The initial uptake of bis(cyclopentadienyl)dihydridomolybdenum after the inhibitor acetylacetone (enol) (100 Pa; a full layer wherever it stays) on clean Mo(110) vs. amorphous SiO2 with 4.1 OH/nm² (gas-phase precursor at a pressure of 10 Pa) was studied in transition-state theory on optB88-vdW//r2SCAN+rVV10 (no better than guessing on published processes) (remark: r2SCAN+rVV10 missed its lab check on sticking probabilities; first steps on ideal surfaces, not a film's selectivity; one patch of a glass that a learned potential made; the limits are for a further step that takes 1 s or no time; the slab has a lower form; this approach missed its lab check on selectivity; uptake on Mo(110) may be too high; uptake on SiO2 may be too high), where its lower limit of log10 of the uptake-rate ratio Mo(110)/SiO2 at 150 °C equals -40.4, its lower limit of log10 of the uptake-rate ratio Mo(110)/SiO2 at 250 °C equals -32.5, its upper limit of the common logarithm of the uptake rate on Mo(110) divided by that on SiO2, 150 °C equals -37.5 and its upper limit of the common logarithm of the uptake rate on Mo(110) divided by that on SiO2, 250 °C equals -30.5.